First-principles data

Formula & Case & Theory & Remark & Result \\
\hline
threefold-coordinated Si atom bonded to one Ge, one O and one Si near the interface of SiO2 with Si0.5Ge0.5(001) pseudomorphically strained to Si & 0.7 Å into the Si0.5Ge0.5 from interface 2, total charge -1, reaction: Si-H + H in a bond of the channel → bare Si + H2 & r2SCAN + transition-state theory with a kT/h prefactor & one path at one site in one model; the bonds that change differ from those named; the same calculation in HSE06 missed its lab check & log10 of the zero-point-energy-corrected forward reaction frequency in Hz (s⁻¹) at 125 °C -0.3; log10 of the zero-point-energy-corrected forward reaction frequency in Hz (s⁻¹) at 400 °C 5.3 \\
Si3≡Si• dangling bond near the HfSiO4/Si(001) interface & 0.6 Å into the Si from interface 1, the upper (001) face of Si against HfSiO4, total charge +1, reaction: Si-H + H in a bond of the channel → bare Si + H2 & HSE06 + transition-state theory with a kT/h prefactor & one path at one site in one model; the H2 is bound to the site; the reactants have a lower arrangement; this method missed its lab check & log10 of the zero-point-energy-corrected forward reaction frequency in Hz (s⁻¹) at 125 °C 4.0; log10 of the zero-point-energy-corrected forward reaction frequency in Hz (s⁻¹) at 400 °C 7.8 \\
V_O near the amorphous-Al2O3/ZnO(11-20) interface & 3.8 Å into the ZnO from interface 1, total charge +2, reaction: H in the O vacancy + H on a nearby anion → the vacancy + H2 & HSE06 + transition-state theory with a kT/h prefactor & one path at one site in one model; not checked against measurements & log10 of the zero-point-energy-corrected forward reaction frequency in Hz (s⁻¹) at 125 °C -13.7; log10 of the zero-point-energy-corrected forward reaction frequency in Hz (s⁻¹) at 400 °C -2.6; log10(k_rev/s⁻¹) with zero-point energy correction at 125 °C 6.4; log10(k_rev/s⁻¹) with zero-point energy correction at 400 °C 9.3 \\
SiO2 on a Si(001) substrate & Si dangling bond (backed by three Si, a centre of the Pb family) near the interface, 0.9 Å into the Si from interface 1, total charge 0, reaction: Si-F + H2O → Si-OH + HF & RPBE + transition-state theory with a kT/h prefactor & one path at one site in one model; the reactants have a lower arrangement; not checked against measurements & log10 of the zero-point-energy-corrected forward reaction frequency in Hz (s⁻¹) at 125 °C 5.1; log10 of the zero-point-energy-corrected forward reaction frequency in Hz (s⁻¹) at 400 °C 8.5 \\
an As dangling bond (backed by one Al, one Ga and one In) near the interface of Al2O3 on As-terminated In0.5Ga0.5As(001) & 1.0 Å into the In0.5Ga0.5As from interface 2, the lower As-terminated (001) face of In0.5Ga0.5As against Al2O3, total charge 0, reaction: As-H → bare As + H on a nearby anion & RPBE + transition-state theory with a kT/h prefactor & one path at one site in one model; may include a change elsewhere in the stack; more than one step, with one saddle converged; not checked against measurements & log10 of the zero-point-energy-corrected forward reaction frequency in Hz (s⁻¹) at 125 °C 0.9; log10 of the zero-point-energy-corrected forward reaction frequency in Hz (s⁻¹) at 400 °C 6.0; log10(k_rev/s⁻¹) with zero-point energy correction at 125 °C 8.2; log10(k_rev/s⁻¹) with zero-point energy correction at 400 °C 10.3 \\
an N dangling bond (backed by two Si) near the interface of nitrided SiO2 on Si0.75Ge0.25(110) strained to Si & 0.3 Å into the amorphous SiO2 from interface 2, total charge 0, reaction: N-H + H′2 → N-H′ + HH′ & RPBE + transition-state theory with a kT/h prefactor & one path at one site in one model; the same calculation in HSE06 missed its lab check & log10 of the zero-point-energy-corrected forward reaction frequency in Hz (s⁻¹) at 125 °C -26.7; log10 of the zero-point-energy-corrected forward reaction frequency in Hz (s⁻¹) at 400 °C -10.3; log10(k_rev/s⁻¹) with zero-point energy correction at 125 °C -26.5; log10(k_rev/s⁻¹) with zero-point energy correction at 400 °C -10.2 \\
an O vacancy near the interface of HfO2 on Ga-terminated GaAs(001) & 0.1 Å into the GaAs from interface 1, the upper cation-terminated (001) face of GaAs against HfO2, total charge +1, reaction: H in the O vacancy → the vacancy + H on a nearby anion & HSE06 + transition-state theory with a kT/h prefactor & one path at one site in one model; not checked against measurements & log10 of the zero-point-energy-corrected forward reaction frequency in Hz (s⁻¹) at 125 °C -5.5; log10 of the zero-point-energy-corrected forward reaction frequency in Hz (s⁻¹) at 400 °C 2.2; log10(k_rev/s⁻¹) with zero-point energy correction at 125 °C 0.1; log10(k_rev/s⁻¹) with zero-point energy correction at 400 °C 5.5 \\
O vacancy near the interface of monoclinic HfO2(001) on amorphous SiO2 & 2.6 Å into the monoclinic HfO2 from interface 2, total charge +1, reaction: H in the O vacancy → the vacancy + H on a nearby anion & HISS + transition-state theory with a kT/h prefactor & one path at one site in one model; not checked against measurements & log10 of the zero-point-energy-corrected forward reaction frequency in Hz (s⁻¹) at 125 °C -33.7; log10 of the zero-point-energy-corrected forward reaction frequency in Hz (s⁻¹) at 400 °C -14.4; log10(k_rev/s⁻¹) with zero-point energy correction at 125 °C 7.7; log10(k_rev/s⁻¹) with zero-point energy correction at 400 °C 10.0 \\